Calculated properties

vdW-DF3-opt2 gives a substitutional copper impurity at the gold site (site 2 of 2) in Au<sub>2</sub>RhSc (space group I-4m2, #119) (1-in-16 replacement) a DOS near E<sub>F</sub> (about ±0.4 eV) of 0.478 states/eV per atom. DFT (r2SCAN) predicts that a substitutional magnesium impurity at the silver site in Ga<sub>4</sub>Zn<sub>7</sub>Ag (space group P-3m1, #164) (1-in-4 replacement) has a DOS near E<sub>F</sub> (about ±0.4 eV) of 0.257 states/eV per atom. MS1 predicts that hexagonal copper(I) phosphide has a DOS near E<sub>F</sub> (about ±0.4 eV) of 0.151 states/eV per atom. hybrid DFT (HSE06) gives SnSi<sub>6</sub>C<sub>2</sub>Ge<sub>5</sub> (space group P1, #1) a DOS near E<sub>F</sub> (about ±0.4 eV) of 0.070 states/eV per atom. DFT (r2SCAN) gives a substitutional rhodium impurity at the iridium site in IrFe<sub>4</sub>Cr (space group F-43m, #216) (1-in-4 replacement) a DOS near E<sub>F</sub> (about ±0.4 eV) of 0.806 states/eV per atom, a spin polarization near the Fermi level of 39.86 %, a M<sub>tot</sub> per cell of 60.7 μ_B and a max. atomic spin moment m<sub>s</sub> of 3.145 μ_B. DFT (LDA) gives A15 Nb3Ge (space group Pm-3n) (remark: doubtful: the average over energy may be far from the value at the Fermi level itself, and can even change the other way) a DOS near E<sub>F</sub> (about ±0.4 eV) of 1.095 states/eV per atom. rev-vdW-DF2 predicts that a substitutional indium impurity at the tungsten site in WTaS<sub>2</sub>Se<sub>2</sub> (space group P3m1, #156) (1-in-4 replacement) has a DOS near E<sub>F</sub> (about ±0.4 eV) of 0.598 states/eV per atom. hybrid DFT (HSE06) gives a neutral Ti-on-Ge antisite in Ti2VGe2 (space group P4/mbm) (30-atom cell) a DOS near E<sub>F</sub> (about ±0.4 eV) of 0.460 states/eV per atom. DFT (r2SCAN) gives a substitutional iridium impurity at the platinum site in L10 PtNi (1-in-16 replacement) a DOS near E<sub>F</sub> (about ±0.4 eV) of 1.009 states/eV per atom, a spin polarization near the Fermi level of -55.92 %, a M<sub>tot</sub> per cell of 21.61 μ_B and a max. atomic spin moment m<sub>s</sub> of 0.985 μ_B. BEEF-vdW predicts that Fe4PtPd3 (space group Cmmm) has a DOS near E<sub>F</sub> (about ±0.4 eV) of 0.770 states/eV per atom, a spin polarization near the Fermi level of -61.72 % and a max. atomic spin moment m<sub>s</sub> of 2.959 μ_B. hybrid DFT (HSE06) gives AlIn<sub>3</sub>Pd<sub>4</sub> (space group R3, #146) a DOS near E<sub>F</sub> (about ±0.4 eV) of 0.242 states/eV per atom. DFT (r2SCAN) gives a neutral Al-on-Ni antisite in Nb2NiAl3 (space group P63/mmc) (36-atom cell) (remark: doubtful: the average over energy may be far from the value at the Fermi level itself, and can even change the other way) a DOS near E<sub>F</sub> (about ±0.4 eV) of 0.387 states/eV per atom. DFT (r2SCAN) gives a neutral silicon-site vacancy (site 3 of 3) in Ni<sub>4</sub>Co<sub>2</sub>Hf<sub>3</sub>Si<sub>6</sub> (space group C2/m, #12) (45 atoms per supercell) a DOS near E<sub>F</sub> (about ±0.4 eV) of 0.440 states/eV per atom, a spin polarization near the Fermi level of -2.26 %, a M<sub>tot</sub> per cell of 8.82 μ_B and a max. atomic spin moment m<sub>s</sub> of 1.121 μ_B. hybrid DFT (HSE06) gives a substitutional lithium impurity at the copper site in Bi<sub>4</sub>CuNi<sub>2</sub> (space group P2<sub>1</sub>/m, #11) (1-in-4 replacement) a DOS near E<sub>F</sub> (about ±0.4 eV) of 0.297 states/eV per atom. hybrid DFT (HSE06) gives ScPdNi4 (space group F-43m) a DOS near E<sub>F</sub> (about ±0.4 eV) of 0.591 states/eV per atom. DFT (r2SCAN) predicts that a substitutional carbon impurity at the cobalt site (site 4 of 4) in Co<sub>11</sub>Fe (space group C2, #5) (1-in-33 replacement) has a DOS near E<sub>F</sub> (about ±0.4 eV) of 0.814 states/eV per atom, a spin polarization near the Fermi level of -64.85 % and a max. atomic spin moment m<sub>s</sub> of 2.892 μ_B. DFT-PBEsol predicts that Ca<sub>2</sub>Sr<sub>2</sub>SiGe<sub>3</sub>N<sub>4</sub> (space group Pm, #6) has a DOS near E<sub>F</sub> (about ±0.4 eV) of 0.189 states/eV per atom. hybrid DFT (HSE06) predicts that a substitutional silicon impurity at the antimony site in Hf<sub>4</sub>C<sub>2</sub>SbTe (space group P-6m2, #187) (1-in-4 replacement) has a DOS near E<sub>F</sub> (about ±0.4 eV) of 0.263 states/eV per atom. DFT (r2SCAN) predicts that a substitutional niobium impurity at the zirconium site in Zr<sub>6</sub>BI<sub>12</sub> (space group R-3, #148) (1-in-12 replacement) (remark: doubtful: the average over energy may be far from the value at the Fermi level itself, and can even change the other way) has a DOS near E<sub>F</sub> (about ±0.4 eV) of 0.223 states/eV per atom. r2SCAN+rVV10 predicts that a neutral cobalt-on-zinc antisite in Ga<sub>2</sub>ZnCoSc<sub>4</sub> (space group R-3m, #166) (32 atoms per supercell) has a DOS near E<sub>F</sub> (about ±0.4 eV) of 0.432 states/eV per atom, a spin polarization near the Fermi level of 0.08 %, a M<sub>tot</sub> per cell of 4.122 μ_B and a max. atomic spin moment m<sub>s</sub> of 1.695 μ_B. DFT (r2SCAN) predicts that a substitutional lead impurity at the aluminum site in AlAuTi (space group I4mm, #107) (1-in-9 replacement) has a DOS near E<sub>F</sub> (about ±0.4 eV) of 0.542 states/eV per atom. GFN1-xTB (tight binding) predicts that In substituting for Ge (site 1 of 6) in SnGe15 (space group P-42m) (6.67% In) has a DOS near E<sub>F</sub> (about ±0.4 eV) of 0.183 states/eV per atom. DFT-PBEsol predicts that Zr3InB (space group Pm-3m) has a DOS near E<sub>F</sub> (about ±0.4 eV) of 0.589 states/eV per atom. DFT (r2SCAN) gives a substitutional antimony impurity at the molybdenum site in SnReMo<sub>2</sub>S<sub>8</sub> (space group Cm, #8) (1-in-4 replacement) a DOS near E<sub>F</sub> (about ±0.4 eV) of 0.213 states/eV per atom. BEEF-vdW gives Fe<sub>2</sub>Nb (space group Fd-3m, #227) a DOS near E<sub>F</sub> (about ±0.4 eV) of 1.367 states/eV per atom, a spin polarization near the Fermi level of -4.34 % and a max. atomic spin moment m<sub>s</sub> of 1.657 μ_B. DFT-PBEsol gives a substitutional lanthanum impurity at the gadolinium site in Ag<sub>2</sub>Gd (space group I4/mmm, #139) (1-in-9 replacement) a DOS near E<sub>F</sub> (about ±0.4 eV) of 1.136 states/eV per atom, a spin polarization near the Fermi level of -58.83 %, a M<sub>tot</sub> per cell of 56.94 μ_B and a max. atomic spin moment m<sub>s</sub> of 7.019 μ_B. rVV10 gives a substitutional antimony impurity at the selenium site (4-fold site) in Te<sub>3</sub>Se<sub>4</sub> (space group C2/m, #12) (1-in-20 replacement) a DOS near E<sub>F</sub> (about ±0.4 eV) of 0.324 states/eV per atom. HSE12s predicts that a substitutional carbon impurity at the nitrogen site (next to 2 Hf, 1 Nb and 3 Zr) in NbZr<sub>2</sub>HfN<sub>4</sub> (space group P2/m, #10) (1-in-16 replacement) has a DOS near E<sub>F</sub> (about ±0.4 eV) of 0.305 states/eV per atom. hybrid DFT (HSE06) predicts that a neutral ruthenium-site vacancy in RuTa<sub>2</sub> (space group Cmcm, #63) (36 atoms per supercell) has a DOS near E<sub>F</sub> (about ±0.4 eV) of 0.458 states/eV per atom. DFT-PBEsol gives a substitutional antimony impurity at the silicon site (8-fold site) in AlPt<sub>4</sub>Sc<sub>2</sub>Si<sub>3</sub> (space group P-4m2, #115) (1-in-12 replacement) a DOS near E<sub>F</sub> (about ±0.4 eV) of 0.505 states/eV per atom. OFR2 predicts that In<sub>5</sub>Rh (space group I4/mcm, #140) has a DOS near E<sub>F</sub> (about ±0.4 eV) of 0.411 states/eV per atom. rev-vdW-DF2 gives Ta substituting for Nb (12-fold site) in Nb5Se4 (space group I4/m) (1 in 15) (remark: doubtful: the average over energy may be far from the value at the Fermi level itself, and can even change the other way) a DOS near E<sub>F</sub> (about ±0.4 eV) of 0.574 states/eV per atom.